Calculated properties

* substitutional Ti on the Si sublattice with added H, near the interface of HfO2/SiO2 on Si0.75Ge0.25(001) with the in-plane lattice constant of Si, 3.2 Å into Si0.75Ge0.25 from interface 1 (top (001) face of Si0.75Ge0.25, in contact with SiO2): DFT (r2SCAN) (remark: one site in one model; the passivant doesn't stay bonded at the defect; includes a wider rearrangement of the stack; not checked against measurements) binding energy (positive if bound) relative to interstitial H 6.6 Å into the Si0.75Ge0.25 (Fermi level at the VBM of Si0.75Ge0.25) 1.23 eV